Calculated properties

With DFT-r2SCAN, we obtain for Ba2PtSn3 (Fmmm) a formation energy per atom of -0.8 eV atom⁻¹.
Calculations on Ca3Fe2N4 (Imm2, #44) with DFT-r2SCAN yield a formation energy per atom of -0.7 eV atom⁻¹.
Calculations on Tl2Hg3Se4 (C2/c, #15) with r2SCAN+rVV10 yield a formation energy per atom of -0.3 eV atom⁻¹.
With r2SCAN+rVV10, we obtain for Ba2BiFeSe5 (Pnma, #62) a formation energy per atom of -1.4 eV atom⁻¹.
With DFT-r2SCAN, we obtain for Ca2Pd3ZnGe4 (P-4m2, #115) a formation energy per atom of -0.6 eV atom⁻¹.
Calculations on La3Pt4P4 (Immm, #71) with DFT-r2SCAN yield a formation energy per atom of -1.3 eV atom⁻¹.
Calculations on Sr2ScRh4Sn3 (P-4m2) with DFT-r2SCAN yield a formation energy per atom of -0.7 eV atom⁻¹.
With DFT-r2SCAN, we obtain for Rb2TaOF5 (I4mm, #107) a formation energy per atom of -3.3 eV atom⁻¹.
With DFT-r2SCAN, we obtain for La5Co2Ge (I4/mcm) a formation energy per atom of -0.3 eV atom⁻¹.
Calculations on MgV2O4 (P-1, #2) with r2SCAN+U yield a formation energy per atom of -2.6 eV atom⁻¹.
With DFT-r2SCAN, we obtain for La2Au4InAl3 (P-4m2, #115) a formation energy per atom of -0.8 eV atom⁻¹.
With DFT-r2SCAN, we obtain for TcIr (P-6m2, #187) a formation energy per atom of -0.2 eV atom⁻¹.